| crystal | method | remark | result |
|---|---|---|---|
| film of Zn(0001) (P63/mmc) on Na3Sb(0001) (P63/mmc) | r²SCAN+rVV10 with HSE06 band edges | this method failed a lab check: a barrier's change between two metals on one substrate | Φ_Bn 0.15 eV; Φ_Bp 0.74 eV |
| P63/mmc Cr2AlC(0001) on Pnma LaRhO3(110) | r²SCAN+rVV10 with HSE06 band edges | this method failed a lab check: a barrier's change between two metals on one substrate | Φ_Bn 0.95 eV; Φ_Bp 1.20 eV |
| V3B2 on Si(001) | r²SCAN with HSE06 band edges | this method failed its lab check | Φ_Bn 0.51 eV; Φ_Bp 0.61 eV |
| TiN(001) on LiF(001) (rock salt structure) | r²SCAN+rVV10 with HSE06 band edges | - | Φ_Bn 4.40 eV |
| P6/mmm HfB2(0001) on P-3m1 CaCd2Sb2(0001) | r²SCAN+rVV10 with HSE06 band edges | this method failed a lab check: a barrier's change between two metals on one substrate | Φ_Bn 0.45 eV; Φ_Bp 0.13 eV |
| film of MoSi2(001) (I4/mmm) on InGaN2(010) (Pmc21) [wurtzite (10-10)] | r²SCAN+rVV10 with HSE06 band edges | this method failed a lab check: a barrier's change between two metals on one substrate | Φ_Bn -0.29 eV; Φ_Bp 1.88 eV |
| Bi(0001) on top of MgO(001) | r²SCAN+rVV10 with HSE06 band edges | - | Φ_Bn 4.11 eV |
| a-Si0.6Sr0.4O0.97N0.42 in contact with 4H-SiC | r²SCAN with hybrid band edges | a learned potential made the glass; this method failed a lab check: barrier for electrons | conduction band offset (Si0.6Sr0.4O0.97N0.42 relative to 4H-SiC) 1.393 eV |
| film of LaRu2(110) (Fd-3m) on Ga2O3(01-12) (R-3c) | r²SCAN+rVV10 with HSE06 band edges | this method failed a lab check: a barrier's change between two metals on one substrate | Φ_Bn 0.76 eV; Φ_Bp 3.88 eV |
| FeCo2Si on GaN(000-1) | r²SCAN with HSE06 band edges | this method failed its lab check | Φ_Bn 0.59 eV; Φ_Bp 2.57 eV |
| Al3Sc(111) on LiF(110) (rock salt structure) | r²SCAN+rVV10 with HSE06 band edges | - | Φ_Bn 5.06 eV |
| LaZn on top of GaN(10-10) | r²SCAN with HSE06 band edges | this method failed its lab check | Φ_Bn 1.02 eV; Φ_Bp 2.13 eV |
| ScPd3 on top of Si(110) | r²SCAN with HSE06 band edges | this method failed its lab check | Φ_Bn 0.59 eV; Φ_Bp 0.53 eV |
| Ir on top of AlGaAs2(110) | r²SCAN with HSE06 band edges | this method failed a lab check: a barrier's change between two contacts on one III–V crystal; this method failed a lab check: a barrier's change between two nitrides or other such compounds on Si or Ge | Φ_Bn 0.75 eV; Φ_Bp 0.99 eV |
| film of Nb(110) (Im-3m) on BeP2(11-1) (C2/c) | r²SCAN+rVV10 with HSE06 band edges | this method failed a lab check: a barrier's change between two metals on one substrate | Φ_Bn 0.77 eV; Φ_Bp 0.78 eV |
| film of LaB6(111) (Pm-3m) on BaCO3(100) (Pnma) | r²SCAN+rVV10 with HSE06 band edges | this method failed a lab check: a barrier's change between two metals on one substrate | Φ_Bn 2.63 eV; Φ_Bp 3.63 eV |
| film of NiSi2(110) (Fm-3m) on LaSF(001) (P4/nmm) | r²SCAN+rVV10 with HSE06 band edges | this method failed a lab check: a barrier's change between two metals on one substrate | Φ_Bn 0.01 eV; Φ_Bp 2.35 eV |
| Zr3Cu4Si2 on top of InAlAs2(001) | r²SCAN with HSE06 band edges | this method failed its lab check | Φ_Bn 0.62 eV; Φ_Bp 0.74 eV |
| film of Ta2Se(001) (P4/nmm) on SrBi2Ta2O9(100) (Cmc21) | r²SCAN+rVV10 with HSE06 band edges | this method failed a lab check: a barrier's change between two metals on one substrate | Φ_Bn 0.12 eV; Φ_Bp 3.61 eV |
| V3Sn on Ge(110) | r²SCAN with HSE06 band edges | this method failed its lab check | Φ_Bn 0.60 eV; Φ_Bp 0.06 eV |
| film of Tc(0001) (P63/mmc) on NdBO3(011) (Pnma) | r²SCAN+rVV10 with HSE06 band edges | this method failed a lab check: a barrier's change between two metals on one substrate; 4f levels left out | Φ_Bn 3.35 eV; Φ_Bp 3.07 eV |
| HfN on top of GaN(0001) | r²SCAN with HSE06 band edges | this method failed its lab check | Φ_Bn 0.65 eV; Φ_Bp 2.50 eV |
| Ag(111) on LiYF4(112) (scheelite structure) | r²SCAN+rVV10 with HSE06 band edges | - | Φ_Bn 4.13 eV |
| P6/mmm NbAu2(11-20) on P4/nmm BaHfN2(001) | r²SCAN+rVV10 with HSE06 band edges | this method failed a lab check: a barrier's change between two metals on one substrate | Φ_Bn 0.46 eV; Φ_Bp 1.68 eV |